DFT results

Q: What does G0W0@r²SCAN give for CaSbO₂Cl (Cmcm, No. 63) (remark: or more)?
A: The G0W0 hole effective mass along the heaviest direction is 50 m_e.

Task: estimate the G0W0@r²SCAN result for In₅As₃Se₃ (Pmm2, No. 25) (remark: or more).
Answer: G0W0 hole effective mass along the heaviest direction 50 m_e